| Crystal | Space group | Case | Theory | Calculated min. direct gap [eV] |
|---|---|---|---|---|
| WMo3S4Te4 | Pm | +3% biaxial strain in the (001) plane, other dimensions held | HSE06@PBE | 1.544 |